Compound, Space group, Case, Theory, Remark, Result
amorphous In-Zn oxide (In:Zn = 1:3), -, "O atom (bonded to 2 In and 2 Zn; 2.10 Å from the defect) at an O vacancy holding two H (charge 0; as two H on metals; the missing O was bonded to 3 In and 1 Zn; nearest metals In at 1.7 Å, Zn at 2.3 Å, In at 2.4 Å, In at 2.7 Å and In at 3.6 Å)", r²SCAN, not checked against measurements; a learned potential made the glass; with the core hole its sign may differ, initial-state O 1s core-level shift (CLS) from the mean O binding energy in the defect-free film 0.04 eV; initial-state oxygen 1s core-electron binding energy minus that of the same atom without the defect 0.28 eV
low-density a-InGaZnO4 (ρ = 5.53 g/cm³), -, "O atom (bonded to 1 Ga and 2 Zn; to 1 Ga and 3 Zn without the defect; 1.83 Å from the defect) at interstitial H (charge +1; as a hydroxyl; nearest metals Ga at 2.3 Å, Zn at 2.4 Å, Zn at 2.5 Å, Zn at 2.5 Å and Ga at 2.9 Å)", HSE06 on r2SCAN geometries, such values missed their lab check; a learned potential made the glass, ¹⁷O quadrupole coupling C_Q (eQV_zz/h) 5.09 MHz
rutile titanium(IV) oxide, #136, "Mo_{Ti} defect, net spin 0 μB at charge +2 and 1 μB at charge +1", r²SCAN, depends on the cell's size; such energies were too low in their lab check, Franck-Condon photoionization energy for electron release from charge +1 1.44 eV
non-crystalline Ga2O3, -, "O atom (bonded to 3 Ga at 1.84 to 2.00 Å) (the 2nd highest in coupling of 3 such), defect-free, quenched sample 6", HSE06 on r2SCAN geometries, such values missed their lab check; a learned potential made the glass, ¹⁷O quadrupole coupling C_Q (eQV_zz/h) 6.05 MHz
"(OH + H)/Si(100)-(2×1) (one pair per dimer, all OH on one side of the row)", -, "C atom (in C4H12O4Ti; bonded to 3 H and O; C-O 1.42 Å) of reacted Ti(OMe)4 (turned into C4H13O5Ti (with OH from the slab, on Si)), coverage 0.85 per nm²", HSE06 ΔSCF on r2SCAN+rVV10 geometries, "its lab check passed, but had no case like this; the surface is metastable, as it has a lower form; other products may be lower", binding energy E_b of the carbon 1s level with respect to the vacuum level of the surface without adsorbates (calibrated to one measured line) 290.67 eV
grain-boundary diffusion of Ge along the (11-21)[1-100] symmetric tilt boundary of hcp Ru, -, -, RPBE, the same calculation in r2SCAN missed its lab check, "Q along [1-100] (formation + migration) 2.88 eV; Q along [11-2-6] (formation + migration) 2.95 eV; change in diffusion activation energy from bulk to boundary (direction of lowest activation energy) -1.28 eV; Q_gb − Q_v + E_seg (minimum over directions, E_seg < 0 for segregation) -1.94 eV"
amorphous SiO2 surface carrying 4.1 × 10¹⁴ OH/cm², -, "band of the symmetric Si-C stretch of CH3 bonded to Si (mixed with the motion of the slab's own bonds; symmetric Si-O stretch of O bonded to two Si; one mode per cell) at the reacting site after the step O-H* + SiMe3(NMe2) → O-SiMe2(NMe2)* + CH4, 1.5 nm² cell", GGA-PBEsol, "one small patch, and a learned potential made the glass; the product may have lower forms", ⟨d⟩ of the stretching bonds 1.857 Å
single Pt atom adsorbed on Ir(110), -, -, transition-state theory on RPBE with PBEsol's prefactor, the same calculation in r2SCAN+rVV10 missed its lab check on barriers, "rate constant k_hop(25 °C) per path, second easiest direction 8.8e-08 s⁻¹; rate constant k_hop(100 °C) per path, second easiest direction 0.00065 s⁻¹; rate constant k_hop(250 °C) per path, second easiest direction 17 s⁻¹; rate constant k_hop(400 °C) per path, second easiest direction 4700 s⁻¹"
H in place of one Rh atom 5.2 Å below the Rh(110) surface, -, "H sits at the side of the vacancy, whose formation is included", r2SCAN+rVV10 on rescaled rev-vdW-DF2 geometries, the same calculation in rev-vdW-DF2 missed its lab check on pure metals, "substitution energy E_sub, H on Rh site, μ_H = ½ μ(H2, gas), μ_Rh = μ(bulk Rh) 1.55 eV"
AlN, P63mc, "H on N's site at the threading screw (c-type) dislocation, Burgers vector [0001], line along [0001], lowest core structure found, one defect per 10.0 Å of line", HSE06 on r2SCAN geometries, not checked against measurements, "lowest-formation-energy charge state in the dislocation core, E_F at midgap 0.00 e; most stable charge state in the bulk with the Fermi level at mid-gap 2 e; charge transition level ε(+2/+1) at the dislocation core, relative to the bulk VBM 2.36 eV; charge transition level ε(+1/0) at the dislocation core, relative to the bulk VBM 2.38 eV; charge transition level ε(0/-1) at the dislocation core, relative to the bulk VBM 3.86 eV; charge transition level ε(+2/0) in the bulk, relative to the VBM 3.15 eV"
amorphous In-Zn oxide (In:Zn = 1:5), -, "Zn atom (bonded to 4 O; 2.02 Å from the defect) at an O vacancy (charge +2; the missing O was bonded to 1 In and 3 Zn; nearest metals Zn at 2.0 Å, Zn at 2.2 Å, Zn at 2.5 Å, In at 2.6 Å and In at 3.3 Å)", r²SCAN, "not checked against measurements; a learned potential made the glass; without the cell's charged background, about 0.2 eV higher per unit of positive charge; with the core hole its sign may differ", initial-state Zn 1s core-level shift (CLS) from the mean Zn binding energy in the defect-free film 0.15 eV; initial-state zinc 1s core-electron binding energy minus that of the same atom without the defect 0.39 eV
bixbyite diindium trioxide, -, "Ga_{In}–Mo_{In} complex, in its lowest form at each charge", DD-r2SCAN, not checked against measurements, "relaxation volume (charge state +1, electron reservoir at the VBM) -11.7 Å³; relaxation volume in charge state +1 with the Fermi level at the conduction band minimum -6.0 Å³"
tantalum(III) nitride (TaN), #189, "I_{i} defect, another low site, I takes a site of N and pushes that atom out, I next to 5 Ta and 5 N, host Ta/N displaced off the lattice sites, 0.41 Å from the nearest ideal N site", r²SCAN, "rough, from a coarse k-mesh", relaxation volume ΔV_rel 28.5 Å³
initially bare amorphous-phase Al2O3 with 0.9 × 10¹⁴ S atoms/cm² incorporated in place of O, -, "reaction O(surface) + H2S(g) → S(surface) + H2O(g), 1.11 nm² cell", r2SCAN+rVV10, not checked against measurements; one patch of a glass that a learned potential made, ΔE_r averaged over coverage from 0 to this value 0.18 eV
"amorphous mixed oxide of indium, gallium and zinc in the atomic proportions 2:1:1", -, "O atom (bonded to 2 In, 1 Ga and 1 Zn; 2.77 Å from the defect) at an O vacancy with one H 2.1 Å away (charge -1; as H on metal; the missing O was bonded to 2 Ga and 1 Zn; the metals nearest to the vacant site are Ga at 1.6 Å, Zn at 1.9 Å, Ga at 1.9 Å, Ga at 2.7 Å and Zn at 3.4 Å)", LAK on r2SCAN geometries, "such values missed their lab check; a learned potential made the glass; it may ionize in a larger cell; metals trap two of the electrons, and in HSE06 such forms are almost never as stable as charge +1", ¹⁷O quadrupole coupling C_Q (eQV_zz/h) 3.12 MHz
neutral complex [Cu(C6H5O)(H2O)] in water, -, "linear, singlet, ligand bound by 1 phenolic O; ligand, in any protonation state: phenolate", B3LYP-D4/C-PCM with no outer waters, -, harmonic wavenumber of the highest-frequency mode 3798 cm^-1